{"formula": "InAlO3", "sg": "Pnma", "case": "start: r²SCAN, carriers: electrons", "xc": "G0W0@r2SCAN", "G0W0 electron effective mass along the lightest direction [m₀]": 0.29, "G0W0 electron effective mass along the heaviest direction [m₀]": 0.32, "assured DOS mass md* for electrons from G₀W₀ [m₀]": 0.30, "G0W0 Fermi surface complexity factor for electrons": 1, "assured electron complexity factor (G0W0)": 1}
{"formula": "Ga₃InO₆", "sg": "P1̄", "case": "start: r²SCAN, carriers: electrons", "xc": "G0W0@r2SCAN", "G0W0 electron effective mass along the lightest direction [m₀]": 0.25, "G0W0 electron effective mass along the heaviest direction [m₀]": 0.26, "assured DOS mass md* for electrons from G₀W₀ [m₀]": 0.25, "G0W0 Fermi surface complexity factor for electrons": 1, "assured electron complexity factor (G0W0)": 1}
{"formula": "berndtite (tin disulfide)", "sg": "P3̄m1", "case": "start: r²SCAN, carriers: electrons", "xc": "G0W0@r2SCAN", "G0W0 electron effective mass along the lightest direction [m₀]": 0.35, "G0W0 electron effective mass along the heaviest direction [m₀]": 1.02, "assured DOS mass md* for electrons from G₀W₀ [m₀]": 1.73, "G0W0 Fermi surface complexity factor for electrons": 7.5, "assured electron complexity factor (G0W0)": 7.5}
{"formula": "Mg3BeAl4Si4C9", "sg": "Cmcm", "case": "start: r²SCAN, carriers: electrons", "xc": "G0W0@r2SCAN", "G0W0 electron effective mass along the lightest direction [m₀]": 0.24, "G0W0 electron effective mass along the heaviest direction [m₀]": 0.59, "m*_DOS (electrons, G0W0) [m₀]": 0.38, "assured DOS mass md* for electrons from G₀W₀ [m₀]": 0.34, "G0W0 Fermi surface complexity factor for electrons": 1.3, "assured electron complexity factor (G0W0)": 1.1}
{"formula": "InCu₅Si₂Se₈", "sg": "P1", "case": "start: HSE06, carriers: electrons", "xc": "G0W0@HSE06", "G0W0 electron effective mass along the lightest direction [m₀]": 0.14, "G0W0 electron effective mass along the heaviest direction [m₀]": 0.18, "assured DOS mass md* for electrons from G₀W₀ [m₀]": 0.15, "G0W0 Fermi surface complexity factor for electrons": 0.9, "assured electron complexity factor (G0W0)": 0.9}